Pd2 S3 (No. 59) / rev-vdW-DF2 / ΔH_f -0.25 eV/atom
CdAlSbTe (R3m) / r2SCAN+rVV10 / ΔH_f -0.36 eV/atom